compound	system	functional	remark	thermochemical threshold E_th(0 K) [eV]
dipolar dissociation (DD) channel e⁻ + CHF2OCH3 → H⁻ + [CHF2OCH2]⁺ + e⁻ (gas phase)	parent molecule: difluoromethyl methyl ether	PBE0-D3(BJ)//ωB97X-D3(BJ)	not checked against measurements	11.35
gas-phase negative ion formation via e⁻ + C5F10O → (CF3)2CFC(O)CF2⁻ + F	parent molecule: perfluoro(3-methyl-2-butanone)	B2GP-PLYP-D3(BJ)//ωB97X-D3(BJ)	not checked against measurements	2.09
dissociative (e,2e) reaction of gas-phase BHF leading to neutral BF and the H⁺ ion	-	PBE0-D3(BJ)//ωB97X-D3(BJ)	not checked against measurements	15.87
gas-phase dissociative ionization e⁻ + AlMeI2 → AlI2⁺ + CH3 + 2 e⁻	-	CCSD(T)//ωB97X-D3(BJ)	not checked against measurements	10.56
the gas-phase dissociative ionization e⁻ + EtPO3H2 → CH2P(O)(OH)2⁺ (rearranged) + CH3 + 2 e⁻	parent molecule: ethylphosphonic acid	PBE0-D3(BJ)//ωB97X-D3(BJ)	not checked against measurements	11.96
the gas-phase dissociative ionization e⁻ + AlH2Me → AlH2 + CH3⁺ + 2 e⁻	-	r2SCAN-D4//ωB97X-D3(BJ)	not checked against measurements	13.37
gas-phase dissociative ionization e⁻ + Si(CH2SiMe3)(OMe)3 → Si(CH2SiMe3)(OMe)2 + OCH3⁺ (rearranged) + 2 e⁻	-	PBE0-D3(BJ)//ωB97X-D3(BJ)	not checked against measurements	12.28
gas-phase dissociative electron attachment e⁻ + InMe(OH)2 → In(OH)2⁻ + CH3	-	ωB97M-V//ωB97X-D3(BJ)	not checked against measurements	0.29
dissociative ionization of gaseous SiCl3(SH) by electron impact to give SiCl3 + SH⁺ + 2 e⁻	-	CCSD(T)//ωB97X-D3(BJ)	not checked against measurements	14.17
gas-phase dissociative electron attachment e⁻ + triaz → CH3CHNNNCH(CH3)2⁻ + CH3	parent molecule: the neutral radical of the 1,3-diisopropyltriazenido ligand	ωB97M-V//ωB97X-D3(BJ)	not checked against measurements	1.02
the gas-phase dissociative electron attachment e⁻ + WCl3(NH2) → WCl2(NH2) + Cl⁻	-	ωB97M-V//ωB97X-D3(BJ)	not checked against measurements	0.18
AsH2⁺ + CF3⁻ channel in the electron-impact ion-pair dissociation of gas-phase AsH2(CF3)	-	ωB97M-V//ωB97X-D3(BJ)	not checked against measurements	10.23
gas-phase dissociative ionization e⁻ + LaCl2(NHMe) → LaCl2 + NHMe⁺ (rearranged) + 2 e⁻	-	ωB97M-V//ωB97X-D3(BJ)	not checked against measurements	9.94
gas-phase dissociative ionization e⁻ + Si(nPr)(OMe) → Si(nPr)⁺ + OCH3 + 2 e⁻	-	B2GP-PLYP-D3(BJ)//ωB97X-D3(BJ)	not checked against measurements	11.33
dipolar dissociation (DD) channel e⁻ + FeI(CO)4 → I⁻ + [Fe(CO)4]⁺ + e⁻ (gas phase)	-	ωB97M-V//ωB97X-D3(BJ)	not checked against measurements; far from the other functionals; a ground state's spin is unsure	6.21
gas-phase dissociative electron attachment e⁻ + AlCl3(PMe3) → AlCl3⁻ + PMe3	-	B2GP-PLYP-D3(BJ)//ωB97X-D3(BJ)	not checked against measurements	0.34
gas-phase dissociative electron attachment e⁻ + SnMe2I → SnMeI + CH3⁻	-	PBE0-D3(BJ)//ωB97X-D3(BJ)	not checked against measurements	1.49
dissociative (e,2e) reaction of gas-phase CH2SiH3 leading to atomic H and rearranged SiH3CH⁺	parent molecule: silylmethyl radical	CCSD(T)//ωB97X-D3(BJ)	not checked against measurements	11.12
dissociative (e,2e) reaction of gas-phase HfF(OH)3 leading to neutral Hf(OH)3 and the F⁺ ion	-	B2GP-PLYP-D3(BJ)//ωB97X-D3(BJ)	not checked against measurements	24.29
gas-phase negative ion formation via e⁻ + LaBr2 → LaBr + Br⁻	-	B2GP-PLYP-D3(BJ)//ωB97X-D3(BJ)	not checked against measurements; a ground state's spin is unsure	1.43
the gas-phase ion-pair formation e⁻ + TiOBr → TiO⁺ + Br⁻ + e⁻	-	B2GP-PLYP-D3(BJ)//ωB97X-D3(BJ)	not checked against measurements	7.57
gas-phase ion-pair formation e⁻ + Hacnac → CH3NHC(CH)CH3⁺ (rearranged) + CH3CO⁻ + e⁻	parent molecule: 4-methylamino-3-penten-2-one	B2GP-PLYP-D3(BJ)//ωB97X-D3(BJ)	not checked against measurements	8.95
dissociative (e,2e) reaction of gas-phase AsOBr3 leading to neutral AsBr3 and the O⁺ ion	-	r2SCAN-D4//ωB97X-D3(BJ)	not checked against measurements	16.82
the gas-phase dissociative electron attachment e⁻ + MoCp2H → MoCp2 + H⁻	-	r2SCAN-D4//ωB97X-D3(BJ)	not checked against measurements	1.99
dipolar dissociation (DD) channel e⁻ + PdOBr → O⁻ + [PdBr]⁺ + e⁻ (gas phase)	-	r2SCAN-D4//ωB97X-D3(BJ)	not checked against measurements	10.85
dissociative (e,2e) reaction of gas-phase WOF4 leading to neutral WOF3 and the F⁺ ion	-	ωB97M-V//ωB97X-D3(BJ)	not checked against measurements	22.90
dipolar dissociation (DD) channel e⁻ + TiBr2 → Br⁻ + [TiBr]⁺ + e⁻ (gas phase)	-	PBE0-D3(BJ)//ωB97X-D3(BJ)	not checked against measurements	8.08
gas-phase dissociative ionization e⁻ + Si(OMe)3(OAc) → Si(OMe)2(OAc) + OCH3⁺ (rearranged) + 2 e⁻	-	PBE0-D3(BJ)//ωB97X-D3(BJ)	not checked against measurements	12.07
gas-phase dissociative ionization e⁻ + WCl5(OEt) → WCl4(OEt) + Cl⁺ + 2 e⁻	-	r2SCAN-D4//ωB97X-D3(BJ)	not checked against measurements	15.68
gas-phase dissociative ionization e⁻ + MoMe → Mo + CH3⁺ + 2 e⁻	-	B2GP-PLYP-D3(BJ)//ωB97X-D3(BJ)	not checked against measurements	11.88
dissociative electron attachment to gas-phase PbS producing Pb⁻ and S	-	r2SCAN-D4//ωB97X-D3(BJ)	not checked against measurements	3.21
MoF5⁻ formation through loss of neutral SH in DEA to gaseous MoF5(SH)	-	PBE0-D3(BJ)//ωB97X-D3(BJ)	not checked against measurements	-1.90